Task: estimate the PBEsol result for Zn4S3Se in R3m.
Answer: V/N 20.0 Å3/atom

Task: estimate the PET-MAD-S 1.6 (machine-learned potential) result for Ge2SeSn2Te7 in P1.
Answer: V/N 35.7 Å3/atom